DFT results

NaSnO$_{5}$As (C2/c, #15) by r2SCAN shifted to the HSE06 gap -> refractive index in the long-wavelength limit 1.76, high-frequency dielectric constant 3.09, 589 nm refractive index 1.78, long-wavelength birefringence 0.044, birefringence (λ = 589 nm) 0.046, Abbe no. 42
C$_{10}$H$_{2}$I$_{2}$O$_{2}$S$_{2}$ (P2$_{1}$/c, #14) by r2SCAN+rVV10 shifted to the HSE06 gap -> refractive index in the long-wavelength limit 2.13, high-frequency dielectric constant 4.55, 589 nm refractive index 2.47, long-wavelength birefringence 0.417, birefringence (λ = 589 nm) 0.695, direct absorption onset at α = 1 μm⁻¹ 1.75 eV
Ho$_{3}$CeK$_{4}$O$_{8}$ (R$\bar{3}$m, #166) by r2SCAN+U shifted to the HSE06 gap -> refractive index in the long-wavelength limit 1.80, high-frequency dielectric constant 3.24, 589 nm refractive index 1.83, long-wavelength birefringence 0.071, birefringence (λ = 589 nm) 0.071, direct absorption onset at α = 1 μm⁻¹ 3.24 eV
Cr$_{3}$FeLi$_{4}$O$_{8}$ (C2/m, #12) by r2SCAN+U shifted to the HSE06 gap -> refractive index in the long-wavelength limit 2.05, high-frequency dielectric constant 4.22, 589 nm refractive index 2.11, long-wavelength birefringence 0.172, birefringence (λ = 589 nm) 0.202, Abbe no. 23
AuNaH$_{2}$ (R$\bar{3}$m, #166) by r2SCAN shifted to the HSE06 gap -> refractive index in the long-wavelength limit 2.31, high-frequency dielectric constant 5.32, 589 nm refractive index 2.61, long-wavelength birefringence 0.373, birefringence (λ = 589 nm) 0.702, direct absorption onset at α = 1 μm⁻¹ 2.75 eV
C13H8Br3NO (P-1) by r2SCAN+rVV10 shifted to the HSE06 gap -> refractive index in the long-wavelength limit 1.98, high-frequency dielectric constant 3.93, 589 nm refractive index 2.14, long-wavelength birefringence 0.722, birefringence (λ = 589 nm) 0.984, direct absorption onset at α = 1 μm⁻¹ 2.96 eV
SnNaRbF$_{6}$ (Pbcn, #60) by r2SCAN shifted to the HSE06 gap -> refractive index in the long-wavelength limit 1.40, high-frequency dielectric constant 1.97, 589 nm refractive index 1.41, long-wavelength birefringence 0.003, birefringence (λ = 589 nm) 0.003, Abbe no. 94
V$_{2}$Br$_{3}$Cl$_{3}$ (P1, #1) by r2SCAN+U+rVV10 shifted to the HSE06 gap -> refractive index in the long-wavelength limit 2.01, high-frequency dielectric constant 4.05, 589 nm refractive index 2.10, long-wavelength birefringence 0.194, birefringence (λ = 589 nm) 0.242, Abbe no. 12
RbSb$_{2}$C$_{2}$O$_{4}$F$_{5}$ (P2$_{1}$2$_{1}$2$_{1}$, #19) by r2SCAN shifted to the HSE06 gap -> refractive index in the long-wavelength limit 1.65, high-frequency dielectric constant 2.71, 589 nm refractive index 1.67, long-wavelength birefringence 0.120, birefringence (λ = 589 nm) 0.130, Abbe no. 37
Ca$_{2}$TlRbF$_{6}$ (Fm$\bar{3}$m, #225) by r2SCAN shifted to the HSE06 gap -> refractive index in the long-wavelength limit 1.57, high-frequency dielectric constant 2.47, 589 nm refractive index 1.59, Abbe no. 48, direct absorption onset at α = 1 μm⁻¹ 6.79 eV, calculated offset of the absorption onset above the band gap 0.10 eV
hexagonal neodymium hydroxide by r2SCAN shifted to the HSE06 gap -> refractive index in the long-wavelength limit 1.74, high-frequency dielectric constant 3.03, 589 nm refractive index 1.76, long-wavelength birefringence 0.022, birefringence (λ = 589 nm) 0.026, Abbe no. 56
NH$_{4}$Ho(SO$_{4}$)$_{2}$·H$_{2}$O (P2$_{1}$/c, #14) by r2SCAN shifted to the HSE06 gap -> refractive index in the long-wavelength limit 1.60, high-frequency dielectric constant 2.57, 589 nm refractive index 1.61, long-wavelength birefringence 0.024, birefringence (λ = 589 nm) 0.025, Abbe no. 79
C12H18O7 (P-1) by r2SCAN+rVV10 shifted to the HSE06 gap -> refractive index in the long-wavelength limit 1.56, high-frequency dielectric constant 2.43, 589 nm refractive index 1.57, long-wavelength birefringence 0.117, birefringence (λ = 589 nm) 0.123, Abbe no. 63
C12H6Br4 (C2/c) by r2SCAN+rVV10 shifted to the HSE06 gap -> refractive index in the long-wavelength limit 1.89, high-frequency dielectric constant 3.58, 589 nm refractive index 1.96, long-wavelength birefringence 0.380, birefringence (λ = 589 nm) 0.431, Abbe no. 19
TcSbO$_{2}$F$_{8}$ (P2$_{1}$/c, #14) by r2SCAN+rVV10 shifted to the HSE06 gap -> refractive index in the long-wavelength limit 1.69, high-frequency dielectric constant 2.86, 589 nm refractive index 1.73, long-wavelength birefringence 0.119, birefringence (λ = 589 nm) 0.135, Abbe no. 28
CaTeF$_{6}$ (C2/m, #12) by r2SCAN shifted to the HSE06 gap + spin-orbit coupling -> refractive index in the long-wavelength limit 1.53, high-frequency dielectric constant 2.33, 589 nm refractive index 1.55, long-wavelength birefringence 0.001, birefringence (λ = 589 nm) 0.001, Abbe no. 29
NbFeLaBaO$_{6}$ (I$\bar{4}$, #82) by r2SCAN+U shifted to the HSE06 gap -> refractive index in the long-wavelength limit 2.22, high-frequency dielectric constant 4.92, 589 nm refractive index 2.31, long-wavelength birefringence 0.009, birefringence (λ = 589 nm) 0.022, direct absorption onset at α = 1 μm⁻¹ 2.75 eV
PdMnCs$_{2}$Br$_{6}$ (Fm$\bar{3}$m, #225) by r2SCAN+U+rVV10 shifted to the HSE06 gap -> refractive index in the long-wavelength limit 2.30, high-frequency dielectric constant 5.30, 589 nm refractive index 3.76, direct absorption onset at α = 1 μm⁻¹ 1.86 eV, calculated offset of the absorption onset above the band gap 0.83 eV, direct absorption onset at α = 10 μm⁻¹ 2.04 eV
CdAgK$_{2}$Br$_{5}$ (Cmc2$_{1}$, #36) by r2SCAN+rVV10 shifted to the HSE06 gap -> refractive index in the long-wavelength limit 1.86, high-frequency dielectric constant 3.45, 589 nm refractive index 1.90, long-wavelength birefringence 0.002, birefringence (λ = 589 nm) 0.003, Abbe no. 26
KMoS$_{2}$O$_{8}$ (P$\bar{3}$, #147) by r2SCAN+U shifted to the HSE06 gap -> refractive index in the long-wavelength limit 1.69, high-frequency dielectric constant 2.84, 589 nm refractive index 1.71, long-wavelength birefringence 0.017, birefringence (λ = 589 nm) 0.018, Abbe no. 47
FeGeOTe (P2$_{1}$2$_{1}$2$_{1}$, #19) by r2SCAN shifted to the HSE06 gap -> refractive index in the long-wavelength limit 5.21, high-frequency dielectric constant 27.2, 589 nm refractive index 3.08, long-wavelength birefringence 1.548, birefringence (λ = 589 nm) 0.287, direct absorption onset at α = 1 μm⁻¹ 0.23 eV
CdCu$_{2}$SrF$_{8}$ (I$\bar{4}$, #82) by r2SCAN shifted to the HSE06 gap -> refractive index in the long-wavelength limit 1.51, high-frequency dielectric constant 2.29, 589 nm refractive index 1.52, long-wavelength birefringence 0.049, birefringence (λ = 589 nm) 0.053, Abbe no. 69
MgMnC$_{2}$O$_{6}$ (R$\bar{3}$, #148) by r2SCAN+U shifted to the HSE06 gap -> refractive index in the long-wavelength limit 1.69, high-frequency dielectric constant 2.87, 589 nm refractive index 1.71, long-wavelength birefringence 0.196, birefringence (λ = 589 nm) 0.206, Abbe no. 58
C2H20CdN6O12S2 (P-1) by r2SCAN+rVV10 shifted to the HSE06 gap -> refractive index in the long-wavelength limit 1.59, high-frequency dielectric constant 2.51, 589 nm refractive index 1.60, long-wavelength birefringence 0.095, birefringence (λ = 589 nm) 0.100, Abbe no. 65
NdPrO$_{2}$Br$_{2}$ (P4mm, #99) by r2SCAN+rVV10 shifted to the HSE06 gap -> refractive index in the long-wavelength limit 2.08, high-frequency dielectric constant 4.31, 589 nm refractive index 2.12, long-wavelength birefringence 0.051, birefringence (λ = 589 nm) 0.053, Abbe no. 35
SrRb$_{2}$P$_{2}$O$_{7}$ (C2/c, #15) by r2SCAN shifted to the HSE06 gap -> refractive index in the long-wavelength limit 1.58, high-frequency dielectric constant 2.48, 589 nm refractive index 1.59, long-wavelength birefringence 0.024, birefringence (λ = 589 nm) 0.025, Abbe no. 78
C$_{6}$H$_{10}$O (P2$_{1}$2$_{1}$2$_{1}$, #19) by r2SCAN+rVV10 shifted to the HSE06 gap -> refractive index in the long-wavelength limit 1.60, high-frequency dielectric constant 2.55, 589 nm refractive index 1.61, long-wavelength birefringence 0.064, birefringence (λ = 589 nm) 0.068, Abbe no. 63
InCs$_{2}$I$_{5}$ (I4mm, #107) by r2SCAN+rVV10 shifted to the HSE06 gap -> refractive index in the long-wavelength limit 1.93, high-frequency dielectric constant 3.72, 589 nm refractive index 2.04, long-wavelength birefringence 0.089, birefringence (λ = 589 nm) 0.133, direct absorption onset at α = 1 μm⁻¹ 2.53 eV
tetragonal lanthanum niobate by r2SCAN shifted to the HSE06 gap -> refractive index in the long-wavelength limit 2.06, high-frequency dielectric constant 4.23, 589 nm refractive index 2.10, long-wavelength birefringence 0.057, birefringence (λ = 589 nm) 0.062, Abbe no. 37; vs experiment: LaNbO4 (fergusonite, C2/c): refractive index 2.077 (single crystal, least principal value)
In$_{3}$OCl$_{7}$ (P3m1, #156) by r2SCAN+rVV10 shifted to the HSE06 gap -> refractive index in the long-wavelength limit 1.86, high-frequency dielectric constant 3.48, 589 nm refractive index 1.90, long-wavelength birefringence 0.039, birefringence (λ = 589 nm) 0.040, Abbe no. 32
Ga$_{2}$SrP$_{2}$ (P6$_{3}$/mmc, #194) by r2SCAN shifted to the HSE06 gap -> refractive index in the long-wavelength limit 3.19, high-frequency dielectric constant 10.2, 589 nm refractive index 3.70, long-wavelength birefringence 0.134, birefringence (λ = 589 nm) 0.284, direct absorption onset at α = 1 μm⁻¹ 1.44 eV
Pt$_{3}$Cu$_{2}$O$_{8}$ (P$\bar{1}$, #2) by r2SCAN shifted to the HSE06 gap -> refractive index in the long-wavelength limit 2.70, high-frequency dielectric constant 7.28, 589 nm refractive index 3.07, long-wavelength birefringence 0.311, birefringence (λ = 589 nm) 0.386, direct absorption onset at α = 1 μm⁻¹ 2.40 eV